Crystal, Space group, Method, "Computed min. direct gap (G0W0, incl. SOC) [eV]", "Computed direct QP gap minus fundamental QP gap (G_0W_0, SOC included) [eV]"
Al4CON2, I-42m, G0W0 from r2SCAN, 4.26, 0.56
Mg3ZnO4, I4/mmm, G0W0 from r2SCAN (with r2SCAN's spin-orbit coupling added), 6.59, 1.21
tetragonal In2AlP3, I-4m2, G0W0 from r2SCAN (with r2SCAN's spin-orbit coupling added), 2.18, 0.00
Ga3O3N, R-3m, G0W0 from r2SCAN (with r2SCAN's spin-orbit coupling added), 3.93, 0.00
In5As3Se3, Cm, G0W0 from r2SCAN (with r2SCAN's spin-orbit coupling added), 1.00, 0.00
rhombohedral InGeSe3, R-3, G0W0 from r2SCAN (with r2SCAN's spin-orbit coupling added), 1.86, 0.28
CuAu-ordered Ga0.5Al0.5As, P-4m2, G0W0 from r2SCAN (with r2SCAN's spin-orbit coupling added), 2.04, 0.06
monoclinic Na3SbO4, P2/c, G0W0 from r2SCAN (with r2SCAN's spin-orbit coupling added), 5.25, 0.00
Pb3CdNb2O9, Cm, G0W0 from r2SCAN (with r2SCAN's spin-orbit coupling added), 4.14, 0.03
ZnAlAsSe, Pmn21, G0W0 from r2SCAN (with r2SCAN's spin-orbit coupling added), 2.81, 0.00
orthorhombic Na3Cd2Cl7, Cmc2_1, G0W0 from r2SCAN (with r2SCAN's spin-orbit coupling added), 5.83, 0.00
cubic Cs2GeF6, Fm-3m, G0W0 from r2SCAN (with r2SCAN's spin-orbit coupling added), 11.27, 0.00
monoclinic CaReN3, C2/c, G0W0 from r2SCAN (with r2SCAN's spin-orbit coupling added), 3.20, 0.11
trigonal ordered ZnTe0.8Se0.2, P3m1, G0W0 from r2SCAN (with r2SCAN's spin-orbit coupling added), 1.47, 0.00
tetragonal Cd4TeSeS2, I-42m, G0W0 from r2SCAN (with r2SCAN's spin-orbit coupling added), 1.68, 0.00
orthorhombic MgCd2Se3, Cmc2_1, G0W0 from r2SCAN (with r2SCAN's spin-orbit coupling added), 2.61, 0.00
Cd2ZnTe3, Cc, G0W0 from r2SCAN (with r2SCAN's spin-orbit coupling added), 1.72, 0.00
Li2Cr2O7, C2/c, G0W0 from r2SCAN, 4.91, 0.10
tetragonal SrLa2Se4, I-42d, G0W0 from r2SCAN (with r2SCAN's spin-orbit coupling added), 3.10, 0.00
orthorhombic Mg2VN3, Cmc2_1, G0W0 from r2SCAN, 3.71, 0.36
tetragonal ordered Mg0.25Zn0.75Te, I-42m, G0W0 from r2SCAN (with r2SCAN's spin-orbit coupling added), 2.57, 0.00
RbAlS3, Cc, G0W0 from r2SCAN (with r2SCAN's spin-orbit coupling added), 4.89, 0.12
InAlAs2, R3m, G0W0 from r2SCAN (with r2SCAN's spin-orbit coupling added), 1.39, 0.00
zincblende GaAs, -, G0W0 from r2SCAN (with r2SCAN's spin-orbit coupling added), 1.47, 0.00
cubic ordered Mg0.25Zn0.75S, P-43m, G0W0 from r2SCAN (with r2SCAN's spin-orbit coupling added), 4.00, 0.00
cubic PbHfO3, -, G0W0 from r2SCAN (with r2SCAN's spin-orbit coupling added), 3.32, 0.00
hexagonal CaAl2P2, P6_3/mmc, G0W0 from r2SCAN, 2.73, 1.50
ilmenite-type ZnTiO3, R-3, G0W0 from r2SCAN (with r2SCAN's spin-orbit coupling added), 5.18, 0.02
MgCdSeS, P3m1, G0W0 from r2SCAN (with r2SCAN's spin-orbit coupling added), 2.80, 0.00
tetragonal SrBi2Ta2O9, -, G0W0 from r2SCAN (with r2SCAN's spin-orbit coupling added), 3.75, 0.48
monoclinic SrAl2O4, P2_1, G0W0 from r2SCAN (with r2SCAN's spin-orbit coupling added), 7.41, 0.09
monoclinic Sc2Ti2O7, C2/m, G0W0 from r2SCAN, 6.09, 0.12